First-principles data

| crystal | case | functional | remark | log10 k (k in s⁻¹) at 200 °C | log10 k (k in s⁻¹) at 300 °C | log10 k (k in s⁻¹) at 400 °C |
|---|---|---|---|---|---|---|
| carbon ingress at the (111) face of molybdenum | C at 1.9 at./nm², from its strongest binding site on the surface to its strongest within 2.15 Å below it | r2SCAN+rVV10 + harmonic transition-state theory on rescaled rev-vdW-DF2 geometries and vibrations | the same calculation in rev-vdW-DF2 missed its lab check | -13.8 | -9.1 | -5.9 |